First-principles data

formula & symmetry & functional & bulk elastic modulus [GPa] \\
\hline
orthorhombic NaCaBeSi$_2$O$_6$F & P2$_1$2$_1$2$_1$, #19 & r²SCAN & 102 \\